Simulation summary

Calculations on the gas-phase conversion of Rh(acac) into RhH(acac)(CH₃) by oxidative addition of CH₄ (acac: acetylacetonate) with ωB97X-D3(BJ) (remark: a ground state's spin is unsure) yield an activation entropy at 298 K and 1 bar (from separated reactants, singlet path) of -145.7 J/(mol K) and a zero-point contribution to the activation enthalpy (from separated reactants, singlet path) of -0.6 kJ/mol. With r²SCAN, we obtain for hexagonal AlN in P6₃mc (wurtzite structure, in shear on (10-11) along [-12-10], other stresses relaxed) a strain energy (at 21% shear strain) of 171.7 meV/atom, a strain energy (at 24.5% shear strain) of 224.4 meV/atom, a strain energy (at 26.2% shear strain) of 251.0 meV/atom and a strain energy (at 28% shear strain) of 276.5 meV/atom. Calculations on the sublimation 1/2 Ga2(C8H14BO)2(Me)4(s) → GaBC10H20O(g) (C8H14BO has SMILES [O-]B1C2CCCC1CCC2) (molecular crystal, space group Ibam, 2 formula units per primitive cell) with PBE0-D4//rev-vdW-DF2 (remark: the same calculation in rev-vdW-DF2 missed its lab check on differences between like compounds) yield a static sublimation energy (no vibrations) of 173.8 kJ/mol and a sublimation enthalpy at 298 K (estimated as the static energy minus 2RT) of 168.9 kJ/mol. Calculations on the reaction C2H4* → CH2CH* + H* on Ru(0001) with RPBE//rev-vdW-DF2 (remark: not checked against measurements) yield a reaction energy (each species adsorbed separately) of -0.28 eV. Calculations on the four-layer ABC-stacked (cubic) inclusion on (0001) in hexagonal BeO in P6₃mc (both faces together) with HSE06 on r2SCAN geometries (remark: not checked against measurements) yield a fault energy of 178 mJ/m². Calculations on an O atom (bonded to 1 In, 1 Ga and 2 Zn; 2.41 Å from the defect) at interstitial H (charge -1; as H on metal; nearest metals In at 1.9 Å, Zn at 1.9 Å, In at 2.3 Å, Ga at 3.1 Å and In at 3.3 Å) in reduced-density amorphous InGaZnO₄ (ρ = 4.75 g cm⁻³) with r²SCAN (remark: not checked against measurements; a learned potential made the glass; usually not the lowest form at this charge; includes a lasting rearrangement of the glass; without the cell's charged background, about 0.2 eV higher per unit of positive charge; with the core hole its sign may differ) yield an initial-state O 1s binding-energy shift (relative to its element's mean in the defect-free film) of 0.33 eV and an initial-state O 1s binding-energy shift (relative to the same atom without the defect) of 0.04 eV. With ωB97M-V/C-PCM//B3LYP-D4, we obtain for the reaction of the OH⁻ anion with Si(GeH₃)F₂–GeH₃ (model compound for SiGe) that cleaves the Si–Ge linkage in water (3 further explicit waters, etchant at 1 mol/L, an alternative to the lowest path found, associative path) (remark: this method missed its lab check; rough, as a constrained structure stands in for a saddle; ωB97M-V's barriers for Ge and SiGe are far above those from measured etch rates) a Gibbs energy barrier at 25 °C (largest rise from the reactants or any minimum reached first) of 46.8 kJ/mol. With r2SCAN+rVV10, we obtain for the reaction Hf(NMe2)4 → C8H23HfN4* + H* (by C-H scission; Hf(NMe2)4 = tetrakis(dimethylamido)hafnium) at a full inhibitor layer of trimethylamine (bound by NMe3 → C3H8N* + ½ H2; 3.4 per nm²) on W (110), bare (1.48 nm² cell) (remark: not checked against measurements; an unconfirmed saddle; the inhibitors move aside, over an unknown barrier) a transition-state energy (relative to the separated reactants) of 0.23 eV, an activation barrier (from the adsorbed state) of 0.99 eV and a shift of the transition-state energy by the inhibitor (inhibited less uninhibited surface, each at its best site) of 3.85 eV. With r²SCAN, we obtain for an O atom (bonded to 1 In and 2 Ga; 2.81 Å from the defect) at interstitial H (charge -1; as a hydroxyl; nearest metals Ga at 2.4 Å, Zn at 2.5 Å, In at 3.1 Å, Ga at 3.4 Å and Zn at 3.7 Å) in amorphous In-Ga-Zn oxide (In:Ga:Zn = 1:3:2) (remark: such values missed their lab check; a learned potential made the glass; it may ionize in a larger cell; metals trap two of the electrons, and in HSE06 such forms are almost never as stable as charge +1) a quadrupole coupling C_Q of ¹⁷O of 4.29 MHz and a field-gradient asymmetry η of 0.38. With r2SCAN+rVV10, we obtain for tetragonal (P4mm) PbTiO₃(001) sandwiched between SrO-terminated SrRuO₃(001) electrodes under short-circuit conditions (25 cation planes thick, ending in TiO2, cubic perovskite SrRuO3 strained to fit the film, abrupt single-domain model, planes counted from the interface that the polarization points away from) (remark: not checked against measurements) a mean cation Bader charge in cation plane 13 of 2.31 e, a mean cation Bader charge in cation plane 14 of 1.44 e, a mean cation Bader charge in cation plane 15 of 2.31 e, a mean cation Bader charge in cation plane 16 of 1.44 e, a mean cation Bader charge in cation plane 17 of 2.31 e and a mean cation Bader charge in cation plane 18 of 1.44 e. Calculations on Pd2Si in P-62m (0.2 at.% excess Si) with PBEsol + dilute-defect thermodynamics (remark: the same calculation in r2SCAN missed its lab check on diffusion in compounds; a lower path may exist; may depend on the cell's size; the crystal distorts easily, so it may depend on the cell) yield an effective activation energy at 300 °C of diffusion by the divacancy, formation plus migration (along c) of 3.64 eV. With optB88-vdW//rev-vdW-DF2, we obtain for the SiH₃CH₂CHCH₂–NiSi(010) adsorption system (nickel/silicon surface termination, Miller indices in the b < a < c setting) (remark: the same calculation in rev-vdW-DF2 missed its lab check on binding energies) a harmonic free energy of adsorption at 10 Pa (200 °C) of -0.99 eV, a harmonic free energy of adsorption at 10 Pa (300 °C) of -0.67 eV and a harmonic free energy of adsorption at 10 Pa (400 °C) of -0.35 eV. Calculations on the gas-phase dissociation P(NMe2)2 → P(NMe2) + NMe2 with r2SCAN-D4//ωB97X-D3(BJ) (remark: not checked against measurements) yield a bond dissociation energy at 0 K of 2.63 eV. Calculations on the reaction SiH2Cl2(g) + Cl* → H* + SiHCl3(g) (exchange with a surface group; the two bonds swap partners) at a surface Ge atom on chlorine-terminated Ge(111) surface (1.25 nm² cell) with rev-vdW-DF2//r2SCAN+rVV10 (remark: not checked against measurements) yield an adsorption energy before reaction (negative if bound) of -0.22 eV, a reaction energy (from the separated reactants to the separated products) of -0.27 eV, a reaction energy (from the separated reactants to the adsorbed products, before desorption) of -0.54 eV and a desorption energy of the gaseous product of 0.27 eV. Calculations on an unsupported 6-cation-layer ZrO₂ (101) slab cleaved from the tetragonal P42/nmc phase (indexed on a 3.6 × 3.6 × 5.2 Å cell, bare, doped with 1 Si for Zr per 45 Å² cell, dopants in the outermost cation layer) with r2SCAN on r2SCAN+rVV10 geometries (remark: not checked against measurements) yield a solution energy (taking up α-cristobalite and giving off monoclinic ZrO2) of 0.813 eV per Si and a change on doping in the vacuum-level step (face near the dopants minus far face) of 0.81 eV. With scalar-relativistic r2SCAN, we obtain for a single gas-phase pair of neutral Rh and Bi atoms (lowest electronic state found, spin-unrestricted) an expectation value of S² (1.5 Å apart) of 2.01, an expectation value of S² (1.6 Å apart) of 0.00, an expectation value of S² (1.8 Å apart) of 0.00, an expectation value of S² (2 Å apart) of 0.00, an expectation value of S² (2.2 Å apart) of 0.00 and an expectation value of S² (2.4 Å apart) of 6.01.